According to r2SCAN+rVV10, a slab model of the antipolar orthorhombic Pbca Hf₀.₅Zr₀.₅O₂ (001) surface (free-standing, 6 cation layers) (10.0 × 5.2 × 5.1 Å indexing cell, Hf,Zr alternating planes, bare, 2 La_Hf with 1 V_O per 53 Å² cell, surface-cation-layer dopants) (remark: this method missed its lab check; the doped film is only metastable with the dopants in the middle) has a segregation energy E_seg relative to the centre of the film (negative if favourable) of -1.412 eV per La.

At the PBEsol on r2SCAN+rVV10 geometries level, a slab model of the orthorhombic Pca21 HfO₂ (111) surface (free-standing, 6 cation layers) (P_s ∥ c, OH⁻-covered positive face and H⁺-covered negative face (1 each), 2 La on Hf and 1 V_O per 45 Å² cell, dopants in the surface cation layer under the H⁺) (remark: the same calculation in r2SCAN+rVV10 missed its lab check; includes a lasting rearrangement of the host) shows a segregation energy E_seg relative to the centre of the film (negative if favourable) of -0.996 eV per La.

At the r2SCAN on r2SCAN+rVV10 geometries level, a slab model of the orthorhombic Pca21 ZrO₂ (111) surface (free-standing, 6 cation layers) (P_s ∥ c, OH⁻-covered positive face and H⁺-covered negative face (1 each), 2 La on Zr and 1 V_O per 46 Å² cell, dopants in the surface cation layer under the H⁺) (remark: the same calculation in r2SCAN+rVV10 missed its lab check; includes a lasting rearrangement of the host; the doped film is only metastable with the dopants in the middle) shows a segregation energy E_seg relative to the centre of the film (negative if favourable) of -1.058 eV per La.